Calculated properties

## Ti$_3$V$_3$Ir$_2$ (R32)
r²SCAN results
formation energy: -0.58 eV per atom

## TiFeSb (P63mc)
SCAN+rVV10 results
remark: doubtful
volume: 16.7 Å³ per atom

## CsV2S2O (P4/mmm)
r²SCAN results
formation energy: -1.80 eV per atom

## Ba$_4$NiSbO$_8$ (Cmmm)
PBEsol results
theoretical band gap: 0.00 eV

## TiVMo2N4 (P3m1)
r²SCAN results
density: 7.503 g/cm³
mean distance to the nearest neighbour: 2.115 Å
lattice constant a: 2.840 Å
lattice constant c: 10.98 Å
mean distance from the Ti site to its 6 nearest neighbours: 2.120 Å

## ordered Mg$_{0.5}$Zn$_{0.5}$O (I-42d)
PBEsol results
lowest optical phonon at the zone centre (negative if imaginary): 148.4 cm⁻¹
mean electronic relative permittivity: 3.764
long-wavelength refractive index (mean over directions): 1.940

## Fe6TlGe (P4/mmm)
PET-OMat-S (machine-learned potential) results
elastic constant C44: 90.84 GPa
Poisson's ratio (Hill average): 0.307
longitudinal speed of sound in a polycrystal: 4.431 km/s
transverse speed of sound in a polycrystal: 2.339 km/s
elastic Debye temperature: 330.2 K

## chalcopyrite ZnSnAs$_2$, (001) biaxial strain, ε = -0.75%
N12 results
energy relative to the unstrained cell: 0.868 meV/atom
mean in-plane stress, positive in tension: -0.679 GPa